First-principles data

NaCl-type scandium monosulphide (-2.25% strain along the [001] axis, no transverse cell relaxation) was studied in SOGGA (remark: without LO-TO splitting), where its highest Γ-point phonon frequency equals 383 cm-1.
Within HSE03+SOC, rhombohedral scandium zirconium nitride Sc2ZrN2 in R-3m is found to have a calculated band gap of 0.00 eV.
Within r²SCAN, orthorhombic BeMg4Se3Te2 in Imm2 is found to have an effective mass of electrons of 0.24 m₀.
Within rVV10, HfZrPt2S8 in C2/m is found to have a formation enthalpy of -1.08 eV per atom.
Within PBEsol, WC-type molybdenum monocarbide (under biaxial strain of -1% in the (0001) plane) is found to have a lowest optical-branch frequency at the BZ center (negative for an imaginary mode) of 555.1 cm-1.
cubic Hf-Co-Ga compound HfCo2Ga in Fm-3m (under uniaxial strain of -3% in the [111] direction) was studied in HSE06, where its calculated band gap equals 0.00 eV.
triclinic Cl4SeW in P-1 was studied in HSE06+D3(BJ), where its incompressibility equals 12 GPa.
Within r²SCAN, A15 AuTa3 (under uniaxial strain of -0.5% in the [001] direction) is found to have a ρ_calc of 17.42 g/cm³, a mean nearest-neighbour (NN) spacing of 2.676 Å, a smallest first-neighbour distance of gold of 2.902 Å, a distance from gold to the furthest atom in its first coordination sphere of 2.915 Å and an average transverse strain of 0.112 %.
rhombohedral nickel indium selenide Ni3In2Se2 in R-3m (under an applied pressure of 16 GPa) was studied in PBEsol (remark: without LO-TO splitting), where its highest Γ-point phonon frequency equals 388 cm-1.
Within HISS, tetragonal barium cobalt antimonide BaCo2Sb2 in I4/mmm (remark: doubtful: it relaxed to a cell whose proportions differ from the given one's by over 8%) is found to have an average volume per atom of 24.7 Å3/atom.
hexagonal Ag2SbTe in P-6m2 was studied in WC, where its formation enthalpy equals 0.05 eV per atom.
cubic cesium cadmium tin bromide Cs2CdSnBr6 in Fm-3m was studied in r²SCAN, where its hole effective mass m_h* harmonically averaged over directions equals 0.523 m₀.
Within PET-OMat-S (machine-learned potential), ε1-tricopper germanide in Pmmn (+1.5% biaxial strain parallel to (001), zero out-of-plane strain) is found to have an energy difference ΔE with respect to the unstrained lattice of 4.466 meV per atom and a half-trace of the in-plane stress tensor (compression negative) of 3.567 GPa.
tetragonal HfO8Si2Sn in I-4m2 was studied in LDA, where its formation enthalpy equals -3.08 eV per atom.
trigonal Cu2GeLa6Se14Si in P3 was studied in r2SCAN+D3(BJ), where its effective mass of electrons equals 0.98 m₀.
Within r²SCAN, cubic Hf-Zr-Mo compound HfZrMo4 in F-43m is found to have an a of 7.569 Å, a ρ_calc of 10.01 g/cm³ and a mean nearest-neighbour (NN) spacing of 2.830 Å.